Formula, Space group, System, Theory, Remark, Result
HfTi2O6, #60, -, r²SCAN+rVV10, -, calculated density 6.59 g/cm3; decomposition energy ΔEd (compound minus competing phases) 1 meV per atom; cohesive energy per atom 7.27 eV/atom
RbWCl6, #15, -, r2SCAN, the magnetic order is undecided, net magnetization 0.12 Bohr magnetons per atom
Ag2ZnSiTeS3, #8, -, HSE06, -, theoretical minimum vertical gap between the valence and conduction bands 1.78 eV; theoretical Eg^SOC 1.62 eV
Cs2HfW3O12, R-3m, -, r2SCAN, -, net magnetization 0.00 Bohr magnetons per atom
K2MnAs2, Ibam, -, r2SCAN, -, G 8 GPa; elastic modulus 22 GPa
Pt2In3(10-10) surface, #164, -, r²SCAN+rVV10, -, vacuum work function 4.37 eV
NaSbSe2, #166, -, r2SCAN, -, minimum site-exchange energy of two unlike atoms -0.13 eV
Hf2ON2, P1, -, HSE06, -, theoretical E_gap 3.07 eV
Ca4OsN4, P-1, (01-1) surface, r2SCAN, -, surface energy γ 0.99 J m-2
YIrGe2, Immm, "(103) surface, slab: large", r2SCAN, -, O adsorption energy (r2SCAN) -1.556 eV
NaCdSbS3, #15, neutral Cd vacancy defect (Vac_Cd), r2SCAN, -, change in total supercell magnetisation on introducing a vacancy 0.00 μ_B
BaIn2(011) surface, #74, -, r2SCAN, "on (011), N next to Ba, H to Ba and In", r2SCAN activation energy for dissociation of adsorbed NH3 1.14 eV; r2SCAN activation energy for NH3 dissociation from the gas phase 0.52 eV; r2SCAN saddle-point energy for NH3 dissociation 0.523 eV
Sr2Ag2Al, #43, neutral Sr vacancy defect (Vac_Sr), r2SCAN, -, change in total supercell magnetisation on introducing a vacancy 0.00 μ_B
Ni2Zn3Ge, #227, -, r2SCAN, -, bulk modulus B0 141 GPa
brunogeierite (iron(II) orthogermanate), -, (001) face, r²SCAN+U, -, energy change upon H2O adsorption on a metal or metalloid ion -0.68 eV; energy change upon NH3 adsorption on a metal or metalloid ion -0.81 eV; E_ads(H2O) − E_ads(NH3) on a metal or metalloid ion 0.13 eV
Mg2Cr3SbS8, #166, -, HSE06, -, theoretical E_gap 1.08 eV
Ga2GeSe(110) surface, #122, -, the study of adsorption in HSE06+D4 (starting from r²SCAN+rVV10's structures), -, energy of adsorption of CO from the D4-corrected HSE06 hybrid functional -0.38 eV
Rh3B, Cmcm, -, r2SCAN, -, bulk modulus B0 249 GPa
C3H3O3N7, #2, -, r²SCAN+rVV10, -, calculated density 1.84 g/cm3; decomposition energy ΔEd (compound minus competing phases) 579 meV per atom; cohesive energy per atom 4.48 eV/atom
FeCoP(112) surface, #62, slab: large, r2SCAN, -, H adsorption energy (r2SCAN) -0.63 eV; energy of adsorption of CH3 (r²SCAN meta-GGA) 0.51 eV; E_ads(H) − E_ads(CH3) (r²SCAN) -1.14 eV
MgCd2Se3, #36, -, TASK, -, theoretical Eg^dir − Eg (TASK) 0.00 eV
ordered MgTe0.5Se0.5, #160, -, "r²SCAN+rVV10, for one domain at 0 K", -, magnitude of the longitudinal piezoelectric coefficient d33 along c 5.2 pC/N
MnVO4, #63, -, r²SCAN+U, -, cell volume per atom 11.8 Å³ per atom
Ga3AsTeSe2, #8, -, r²SCAN+rVV10, -, calculated density 5.35 g/cm3; decomposition energy ΔEd (compound minus competing phases) 39 meV per atom; cohesive energy per atom 3.38 eV/atom; DOS at the Fermi level 0.04 per eV per atom